Computed values

Task: estimate the GGA-PBEsol result for magnesium molybdenum tungsten nitride (Mg$_{4}$MoW$_{3}$N$_{8}$) in Imm2, No. 44.
Answer: formation energy -1.09 eV per atom

Q: What does HSE give for the (11-20) surface of V4InC2Sb in P-6m2 (4.6 Å film) (remark: doubtful: it includes the strain energy of another functional's geometry)?
A: The surface formation energy is 1.93 J/m^2.

Task: estimate the GGA-PBEsol result for neutral hydrogen at an interstitial site (H$_{\mathrm{i}}$) in titanium silicide (Ti$_{2}$Si) in P31m, No. 157 (calculated in a cell of 27 atoms).
Answer: density of states within about 0.4 eV of the Fermi energy 0.638 states/eV per atom

Q: What does r2SCAN+SOC give for the (110) facet of CaLaIrCu intermetallic in Amm2, No. 38 (slab thickness = 8.6 Å)?
A: The calculated energy gap is 0.00 eV.

Q: What does r²SCAN give for Pt$_{2}$Ag$_{3}$ intermetallic in R-3m, No. 166?
A: The average volume per atom is 16.2 A^3/atom.

Task: estimate the r²SCAN result for F substituting for B in Mg2Ir5B2As in P4/mbm (1 in 12).
Answer: density of states within about 0.4 eV of the Fermi energy 0.271 states/eV per atom

Q: What does HISS give for the (110) surface of ScHfCo2 in P4/mmm (6.6 Å film) (remark: doubtful)?
A: The density of states within about 0.2 eV of the Fermi energy is 0.292 states/eV per atom.

Task: estimate the r²SCAN result for Sr$_{2}$Pt$_{2}$Al$_{3}$GaSi$_{2}$ in C2, No. 5.
Answer: density ρ 6.529 g/cm3, average nearest-neighbor distance 2.627 Å, lattice parameter a 6.001 Å, b-axis length 10.90 Å, lattice parameter c 6.003 Å and angle between the a and c axes of the conventional cell 90.42 deg

Task: estimate the HSE result for the (100) facet of cadmium zinc sulfide (Cd$_{3}$Zn$_{2}$S$_{5}$) in C2, No. 5 (slab thickness = 13.4 Å).
Answer: average nearest-neighbor distance 2.343 Å, slab thickness d between the centres of the outermost atoms 13.52 Å and separation of the closest pair of atoms 2.132 Å

Task: estimate the GGA-PBEsol result for a molybdenum substitutional on iron (MoFe) (site 1 of 3) in Fe$_{2}$PtPd intermetallic in P2/m, No. 10 (substitution level 1/16) (remark: doubtful).
Answer: density of states within about 0.4 eV of the Fermi energy 0.772 states/eV per atom, near-E$_{F}$ spin polarization -37.49 %, total magnetic moment per cell 46.9 μ_B and largest atomic spin magnetic moment 2.978 μ_B

Task: estimate the GAM result for the (0001) facet of Pt$_{2}$AuAg$_{3}$ intermetallic in P-3m1, No. 164 (slab thickness = 14.1 Å) (remark: doubtful: it includes the strain energy of another functional's geometry).
Answer: surface formation energy 0.65 J/m^2

Task: estimate the r2SCAN+rVV10 result for a sheet of indium gallium telluride (InGaTe$_{2}$) (remark: doubtful).
Answer: ionization energy 5.65 eV

Q: What does HSE give for a ruthenium substitutional on nickel (RuNi) in CuAl2-type Ta$_{2}$Ni in I4/mcm, No. 140 (substitution level 1/8)?
A: The energy of substitution is -0.15 eV.

Task: estimate the r²SCAN result for indium gallium aluminum arsenide (In$_{4}$GaAl$_{2}$As$_{7}$) in Cm, No. 8.
Answer: calculated maximum gap around the Fermi energy 0.770 eV and calculated highest occupied to lowest unoccupied eigenvalue gap 0.770 eV

Task: estimate the HSE result for the (100) facet of caesium silver bismuth chloride (Cs$_{2}$AgBiCl$_{6}$) in I4/m, No. 87 (slab thickness = 3.8 Å).
Answer: conduction band minimum below the vacuum level 5.21 eV

Q: What does PET-OMAD-S (machine-learned potential) give for As substituting for Se in Pb4SSeTe2 in R-3m (1 in 4)?
A: The energy of substitution is 1.21 eV.